Simulation summary

* GeSi3 (P-4m2), interstitial Pt, an ordered alloy: DD-RSH-CAM (remark: this charge state isn't settled) closest platinum–silicon distance, charge state +1 2.34 Å, closest platinum–silicon distance, charge state 0 2.35 Å
* clean surface of InGaZnO₄ in the amorphous phase, Si atom (in C6H16NSi; bonded to 2 H and N, and to O of the surface) of reacted SiH3(NiPr2) (split into C6H16NSi (on Ga and O) and H (on Zn)), coverage 0.86 × 10¹⁴ cm⁻²: HSE06 ΔSCF on r²SCAN+rVV10 geometries (remark: its lab check passed, but had no case like this; one small patch, and a learned potential made the glass; other products may be lower) Si 2p3/2 XPS peak position on a binding-energy scale zeroed at the adsorbate-free surface's vacuum level and calibrated with one measured line 107.70 eV
* rhombohedral MoS₂, Ni_Mo center: DD-RSH-CAM (remark: a charge may not be stable; this method missed its lab check) lower limit of the stable charge states -3 e
* interstitial H in a non-crystalline In-Ga-Zn mixed oxide (In:Ga:Zn = 2:2:1 by moles of metal): HSE (remark: a learned potential made the glass; not checked against measurements; leaves out levels buried in the valence band; some of its traps are shallow in r2SCAN, and may ionise in a larger cell) standard deviation over sites of the filled Kohn-Sham defect level (charge -1, as a hydroxyl beside two trapped electrons) 0.30 eV
* P–SH bond cleavage in gas-phase P(SH): ωB97M-V//ωB97X-D3(BJ) (remark: not checked against measurements; a ground state's spin is unsure) D_0 2.79 eV
* transfer of one H atom from adsorbed cyclo[C(CHCH₃)CCHCHCH] to the surface, giving cyclo[C(CHCH₃)CCCHCH]*, on the silicon-terminated (111) facet of NiSi₂: harmonic transition-state theory on r²SCAN+rVV10//rev-vdW-DF2 (remark: the same calculation in rev-vdW-DF2 missed its lab check on barriers) 200 °C forward rate constant, log10(k/s⁻¹) -1.5, 300 °C forward rate constant, log10(k/s⁻¹) 1.1, 400 °C forward rate constant, log10(k/s⁻¹) 2.9, base-10 logarithm of the per-site reverse rate constant in s⁻¹ at 300 °C and unit coverages 3.2
* free pair of neutral molybdenum and xenon atoms, lowest-energy spin-unrestricted solution found: scalar-relativistic ωB97M-V (remark: unlike r2SCAN's) 2M_S at R = 1.4 Å 4, 2M_S at R = 2.2 Å 4
* c-Si, Fᵢ-Oᵢ associate, charge 0, spin 1/2, about Cs symmetry, nucleus: Si with 4 Si at 2.31 to 2.37 Å and 1 F at 2.49 Å, 2.33 Å from the atom with the most spin: HSE (remark: this charge is never the stable one) Voronoi atomic spin population ρ 0.027 electrons, local s-channel spin population (PAW-sphere projection) 0.006 electrons, spin-up minus spin-down p occupation in the atom's PAW sphere 0.005 electrons, d-orbital spin population in the atom's PAW sphere 0.002 electrons
* alpha-quartz SiO2 (P3221), Al on Si's site next to C on O's site, charge +3, C1 symmetry: HSE06 at r²SCAN's lattice (remark: the structure may be metastable in r2SCAN) d(C–O) at the defect 1.110 Å
* transfer of CH₃C(CH₂)C(CH₂)CH₂ from adsorbed Ru(CH₃C(CH₂)C(CH₂)CH₂) onto the Al-terminated RuAl(100) surface leaving Ru as an adatom: optB88-vdW//rev-vdW-DF2 (remark: the same calculation in rev-vdW-DF2 missed its lab check; DFT didn't follow the whole path) forward barrier E_a,fwd, referenced to the adsorbed reactant 1.45 eV
* gas-phase DEA channel Co(OAc) + e⁻ → Co⁻ + OAc: CCSD(T)//ωB97X-D3(BJ) (remark: not checked against measurements; spin-contaminated) thermodynamic energy threshold E_thr at 0 K 2.96 eV
* Ag(001)/P4mm-PbZr₀.₅Ti₀.₅O₃(001)/Ag(001) junction in short circuit, 17 cation planes thick, ending in PbO, ordered alloy, fcc Ag strained to fit the film, single domain, planes counted from the interface that the polarization points away from: r²SCAN+rVV10 (remark: not checked against measurements; an interface reacted) layer-resolved out-of-plane cation–anion polar shift (cation layer 1) 0.78 Å, layer-resolved out-of-plane cation–anion polar shift (cation layer 2) 0.34 Å, layer-resolved out-of-plane cation–anion polar shift (cation layer 3) 0.46 Å, layer-resolved out-of-plane cation–anion polar shift (cation layer 4) 0.34 Å, layer-resolved out-of-plane cation–anion polar shift (cation layer 5) 0.47 Å, layer-resolved out-of-plane cation–anion polar shift (cation layer 6) 0.35 Å
* gaseous Mo(OH), name: hydroxomolybdenum: PBE0-D3(BJ)//ωB97X-D3(BJ) (remark: not checked against measurements) vertical ionization potential 7.66 eV, AIE 7.57 eV, electron affinity (vertical) 0.47 eV, adiabatic electron affinity 0.50 eV, vertical electron detachment energy of the anion 0.52 eV
* the gas-phase reaction Zr(OiPr)4 + NH3 → Zr(NH2)(OiPr)3 + iPrOH: transition-state theory on r²SCAN-D4//PBE0-D3(BJ) (remark: not checked against measurements; the saddle lies below the separated products; the barrier from the reactants' complex may be much higher) log10 of the pseudo-first-order rate constant in s⁻¹ at 100 Pa of co-reactant and 200 °C -2.8, log10 of the pseudo-first-order rate constant in s⁻¹ at 100 Pa of co-reactant and 300 °C -2.1, log10 of the pseudo-first-order rate constant in s⁻¹ at 100 Pa of co-reactant and 400 °C -1.7
* Li₂MgTl (No. 225), structure optimized with r2SCAN: LAK + Boltzmann transport with a constant relaxation time (remark: the same calculation in r2SCAN missed its lab check on Hall coefficients for a constant mean free path) ordinary Hall coefficient for ω_cτ ≪ 1 at 295 K (R_H < 0 for electrons) 0.717 ×10⁻¹⁰ m³/C
* a single Ru adatom on Cu(100) with Mn in a quarter of its top layer: r²SCAN+rVV10 (remark: not checked against measurements; functionals disagree on its spin; the added element's arrangement is assumed) minimum activation energy for surface diffusion by hopping 0.609 eV, adatom–surface atom exchange barrier, E_ex 1.042 eV
* the reaction MoO2Cl2* → MoOCl2* + O* on Si-terminated tetragonal MoSi2(112) precovered with 8.1 Cl per nm², 1.24 nm² cell: harmonic transition-state theory on rev-vdW-DF2 (remark: this method missed its lab check on clean surfaces' barriers; the layer has a lower arrangement that the search missed; the surface itself rearranges; the layer rearranges into a higher form than its reference, and a lower one may exist; may include a further rebuilding of the surface; may be too fast, as any rise to the separated fragments isn't counted) decadic logarithm of the reactive sticking coefficient at 300 °C in the absence of blocking by the layer -0.5
* gas-phase reaction [Mo(NMe2)5]2 → 2 Mo(NMe2)5: ωB97M-V//PBE0-D3(BJ) (remark: not checked against measurements; a ground state's spin is unsure; the dimer is a loose pair) ΔH_diss at 298 K 37.7 kJ/mol, ΔG (298 K, 1 bar) -22 kJ/mol, ΔG (500 K, 1 bar) -66 kJ/mol, ΔG (700 K, 1 bar) -111 kJ/mol
* TiO₂ (anatase, 8 f.u.) with Dy on 1 of the Ti sites and 1 H in interstitial positions, most stable of the configurations tested, unstressed, P1 space group, axes in the ideal anatase setting with a ≤ b: PBEsol on r²SCAN+rVV10 geometries (remark: this method missed its lab check) optical dielectric constant along the a axis 5.92, ε_∞ along b 6.23, optical-frequency dielectric constant for E ∥ c 5.64
* MoOCl₃ + Al → MoOCl₂ + AlCl reaction with all species adsorbed on Mo(110): RPBE//rev-vdW-DF2 (remark: the saddle is mainly another motion than the bond's breaking; further bonds break past the saddle) activation barrier with respect to the separately adsorbed reactants 0.48 eV
* gaseous Mo((CH3)3CN)2(N(CH3)2)(SiH3): ωB97X-D3(BJ) net dipole moment 2.65 D
* baddeleyite-type HfO₂, Hᵢ-Hᵢ associate, charge +1, spin 1/2, about C1 symmetry, nucleus: Hf with 7 O at 2.06 to 2.25 Å, 3.2 Å from the atom with the most spin: r²SCAN on HSE06 geometries (remark: this charge is never the stable one) Voronoi atomic spin population ρ 0.146 electrons
* CH adsorbed on Si-terminated C49-TiSi2(021) (axes a < c < b): rev-vdW-DF2 net charge of the adsorbed species by Bader analysis -1.81 e, ΔΦ_ads at an area of 1.36 nm² per adsorbate -0.17 eV, largest harmonic frequency of the adsorbed species 2949 1/cm
* amorphous indium zinc oxide with an atomic In:Zn ratio of 1:3, O atom (of those within 4 Å) whose 1s level changes most at an O vacancy holding one H (charge -1; with two electrons trapped on metals): HSE06 ΔSCF on r²SCAN geometries (remark: not checked against measurements; a learned potential made the glass; most sites may ionize in a larger cell; some sites include a lasting rearrangement of the glass; most sites are probably less stable than at charge +1) O 1s XPS BE shift variability between sites (1 SD, n = 9) 0.74 eV
* TaN (No. 187), unsupported nanowire of diameter 1.23 nm with its axis along [101̄0], made, 56-atom Ta₂₈N₂₈ repeat unit: r²SCAN (remark: this method missed its lab check on elements' work functions; magnetic here, unlike the bulk, perhaps spuriously) WF 4.08 eV
* amorphous indium gallium oxide with an atomic In:Ga ratio of 3:1, O atom (bonded to 2 In and 1 Ga; 2.85 Å from the defect) at interstitial H (charge +1; as a hydroxyl; nearest metals In at 2.8 Å, Ga at 2.9 Å, In at 2.9 Å, In at 3.1 Å and In at 3.1 Å): LAK on r²SCAN geometries (remark: such values missed their lab check; a learned potential made the glass; includes a lasting rearrangement of the glass) ¹⁷O quadrupolar coupling constant C_Q 4.90 MHz
* Zn/Zr co-substituted wurtzite AlN with cation-site fractions of 25% Zn and 25% Zr, 0 GPa, Al₂₄Zn₁₂Zr₁₂N₄₈ quasirandom supercell, single configuration: r²SCAN (remark: the same calculation in r2SCAN+rVV10 missed its lab check) piezoelectric coupling coefficient k_t^2 17.4 %
* tetragonal (P42/nmc) Hf₀.₅Zr₀.₅O₂:Zn with Zn at a cation-site fraction of 3.12% and compensating V_O at an O-site fraction of 1.56%, 0% biaxial strain relative to the polar phase's (001) plane, lowest-energy orientation for this phase, one Zr₁₆Hf₁₅ZnO₆₃ SQS cell: r²SCAN+rVV10 Z*(Zn), mean 2.30 e, Z*(Hf), mean 5.25 e, Z*(Zr), mean 5.36 e, Z*(O), mean -2.65 e
* ZrCd (No. 129), structure optimized with r2SCAN: HSE06 + Boltzmann transport with a constant mean free path (remark: not checked against measurements) transverse ordinary magnetoresistance Δρ/ρ_0 (three-axis mean, B × mean free path = 100 T·nm) 1.2 %, transverse ordinary magnetoresistance Δρ/ρ_0 (three-axis mean, B × mean free path = 1000 T·nm) 45 %, orbital LMR at B × MFP = 100 T nm (mean of three axes) 0.74 %, orbital LMR at B × MFP = 1000 T nm (mean of three axes) 17 %
* Ge-doped wurtzite ZnO with Ge on 4.17% of cation sites and charge-compensating vacancies on 4.17% of cation sites, 0 GPa, Zn₄₄Ge₂O₄₈ quasirandom supercell, single configuration: DFT-LDA (remark: not checked against measurements) ε_⊥(0) relative to c at fixed strain 9.48, c-axis static dielectric constant, strain-clamped 10.90
* an extra Y atom in hydrogenated amorphous silicon carbonitride (SiCN:H) with 39% H, charge +1, Fermi level at mid-gap, mean over cells' lowest sites: r²SCAN (remark: not checked against measurements; the glass is a bond-switching model) E_sol (ref. bulk Y) -0.92 eV, solution energy referenced to the isolated Y atom -5.03 eV
* amorphous In-Ga-Zn-O (In:Ga:Zn = 3:1:2), Ga atom (bonded to 5 O at 1.87 to 2.11 Å), sample 1, generated by quenching, no defect introduced: r²SCAN with semicore states (remark: such values missed their lab check; a learned potential made the glass) ⁷¹Ga QCC (C_Q) -16.0 MHz